CaZn6Al (space group P4/mmm)
functional: DFT (r2SCAN)
average Ca Bader charge: 1.41 e
average Zn Bader charge: -0.38 e
average Al Bader charge: 0.88 e

Rb2Pb4O7 (space group P-1)
functional: DFT (r2SCAN)
ratio of bulk to shear moduli (K/G): 2.11
compressional wave velocity: 2.96 km/s
v$_t$: 1.59 km/s
Debye velocity: 1.78 km/s
T$_D$: 198 K
minimal lattice thermal conductivity (k$_{min}$): 0.48 W/(m K)